heavily C-doped Si₃Ge (P-4m2) with 1.04% substitution on the Si sublattice (3.8×10²⁰ cm⁻³), ordered alloy, neutral-dopant supercell, site adjacent to 4 Si atoms, cell held at the pristine r2SCAN lattice, -42m point symmetry at the site, spin-orbit coupling omitted
functional: LAK on r²SCAN geometries
remark: not checked against measurements; another form is close in energy, and other methods may prefer it
conduction-band velocity normalised to the undoped value, after correction for supercell folding, at the energy to which one electron per dopant would fill the band: 1.02
spectral weight of the unfolded conduction band at the level corresponding to one electron per dopant: 96 %
C character of the CB (at E_F for 1 e⁻ per dopant): 0.1 %
host CB weight on the substitution site before doping (at E_F for one electron per dopant): 0.4 %

γ-InSe (R3m) with P on 6.25% of the Se sites (1.1×10²¹ cm⁻³), bulk layered crystal, periodic array of neutral dopants, site beside 3 In (in its layer's lower half, along z), at the undoped r2SCAN+rVV10 lattice, site symmetry 3m, no spin-orbit coupling
functional: LAK on r²SCAN+rVV10 geometries
remark: not checked against measurements; another form is close in energy, and other methods may prefer it; the mass is rough, as the band is strongly mixed
band velocity renormalization v/v_undoped at the Fermi surface (corrected for Brillouin-zone folding): 0.97

HfS₂, P-3m1 phase, with 5.56% of S replaced by Cl (1.7 × 10^21 cm^-3), bulk layered compound, periodic impurities in the neutral charge state, lattice vectors from r2SCAN+rVV10 before doping, SOC off
functional: r²SCAN on r²SCAN+rVV10 geometries
remark: not checked against measurements
band velocity renormalization v/v_undoped at the Fermi surface (corrected for Brillouin-zone folding): 0.93
unfolded-band spectral weight at k_F: 96 %
Cl contribution to the band at the Fermi level: 0.8 %
projected weight of the undoped band on the atom to be replaced, at the Fermi surface: 1.4 %

V-substituted ZnO (P63mc, Zn-site dopant fraction 2.78%, dopant concentration 1.2×10²¹ cm⁻³), neutral dopants in a periodic supercell, undoped r2SCAN lattice parameters, without SOC
functional: r²SCAN
remark: not checked against measurements
band velocity renormalization v/v_undoped at the Fermi surface (corrected for Brillouin-zone folding): 0.98
unfolded-band spectral weight at k_F: 96 %
V contribution to the band at the Fermi level: 2.5 %
projected weight of the undoped band on the atom to be replaced, at the Fermi surface: 1.2 %

BAs (F-43m) with Ge on 1.56% of the B sites (5.7×10²⁰ cm⁻³), periodic array of neutral dopants, at the undoped r2SCAN lattice, no spin-orbit coupling
functional: r²SCAN
remark: not checked against measurements
band velocity renormalization v/v_undoped at the Fermi surface (corrected for Brillouin-zone folding): 0.99
unfolded-band spectral weight at k_F: 76 %
Ge contribution to the band at the Fermi level: 6.5 %
projected weight of the undoped band on the atom to be replaced, at the Fermi surface: 0.7 %

1.5×10²¹ cm⁻³ Tl-doped Si₃Ge (P-4m2 host, Ge-site dopant fraction 12.5%), ordered alloy phase, periodic dopants in the neutral charge state, undoped r2SCAN lattice vectors, spin-orbit effects omitted
functional: HSE06 on r²SCAN geometries
remark: not checked against measurements; the band is ill-defined at some k-points; the mass is rough, as the band is strongly mixed
band velocity renormalization v/v_undoped at the Fermi surface (corrected for Brillouin-zone folding): 0.99

S-doped BP (F-43m, 6.7×10²⁰ cm⁻³, 1.56% of P sites substituted), neutral dopants in a periodic supercell, undoped r2SCAN lattice parameters, without SOC
functional: TASK on r²SCAN geometries
remark: not checked against measurements
band velocity renormalization v/v_undoped at the Fermi surface (corrected for Brillouin-zone folding): 0.98
unfolded-band spectral weight at k_F: 95 %
S contribution to the band at the Fermi level: 3.1 %
projected weight of the undoped band on the atom to be replaced, at the Fermi surface: 1.0 %